Simulation summary

## Bi2 Te3, freestanding sheet
DFT (PBEsol) results
conduction band minimum below the vacuum level: 4.46 eV

## WMoO6, sheet
HSEsol results
remark: doubtful
conduction band minimum below the vacuum level: 7.07 eV

## Br4 Cd1 Zn1, freestanding sheet, with the lattice vectors of CdZnCl4
DFT (PBE) results
conduction band minimum below the vacuum level: 3.44 eV

## Bi2 S3, freestanding sheet
HSE06@PBE results
conduction band minimum below the vacuum level: 5.06 eV

## Br1 In2 Sb1, freestanding sheet
DFT (PBEsol) results
conduction band minimum below the vacuum level: 3.53 eV

## Bi1 Sb1 Te3, freestanding sheet, in-plane ε_xx = ε_yy = +0.8%
DFT (PBEsol) results
conduction band minimum below the vacuum level: 4.50 eV

## Bi1 Cl4 Na1, freestanding sheet, in-plane ε_xx = ε_yy = +2%
LAK results
conduction band minimum below the vacuum level: 4.56 eV

## Bi1 I1 Te1, freestanding sheet, in-plane ε_xx = ε_yy = -1%
BLYP results
remark: doubtful
conduction band minimum below the vacuum level: 4.29 eV

## In1 Sb1 Te3, freestanding sheet
DFT (PBEsol) results
remark: doubtful
conduction band minimum below the vacuum level: 4.58 eV

## In2 Se1 Te1, freestanding sheet, -1% in-plane uniaxial strain perpendicular to the shortest lattice vector
DFT (r2SCAN) results
remark: doubtful
conduction band minimum below the vacuum level: 4.04 eV

## S2 Ti1, freestanding sheet
MS2 results
conduction band minimum below the vacuum level: 5.68 eV

## As1 S1 Sb1 Te2, freestanding sheet, in-plane ε_xx = ε_yy = +1.6%
DFT (PBE) results
remark: doubtful
conduction band minimum below the vacuum level: 5.16 eV

## Al2 S1 Se1, freestanding sheet, with the lattice vectors of Ga2SeS
WC results
conduction band minimum below the vacuum level: 4.08 eV

## BiScSeTe2, sheet
DFT (PBEsol) results
conduction band minimum below the vacuum level: 4.73 eV

## PbSnCl4, sheet, +1% uniaxial strain along a shortest lattice vector
DFT (PBE) results
conduction band minimum below the vacuum level: 4.36 eV

## Mo1 S2 Te2 W1, freestanding sheet
hybrid DFT (HSE06) results
remark: doubtful
conduction band minimum below the vacuum level: 3.15 eV